Simulation summary

Calculations on FrBaP (R-3m, no. 166) with r2SCAN+rVV10 yield a net magnetic moment of 0.0 μB per atom. Calculations on tin hypothiodiphosphate (Sn2P2S6) (R-3, no. 148) with HSE06+D3 yield a net magnetic moment of 0.0 μB per atom. Calculations on MgGaCl3 (R3m) with DFT (r2SCAN) yield a net magnetic moment of 0.0 μB per atom. With DFT (r2SCAN), we obtain for LuAu (Cmcm, no. 63) a net magnetic moment of 0.0 μB per atom. Calculations on Pb3Zr2TiO9 (P3m1) with hybrid DFT (HSE06) yield a net magnetic moment of 0.0 μB per atom. Calculations on Zr2NbGa2 (P4/mbm, no. 127) with DFT (r2SCAN) yield a net magnetic moment of 0.0 μB per atom. With DFT (r2SCAN), we obtain for CsAg (Pm-3m) a net magnetic moment of 0.0 μB per atom. Calculations on Tl2BeSiTe4 (I-42m, no. 121) with r2SCAN+rVV10 yield a net magnetic moment of 0.0 μB per atom.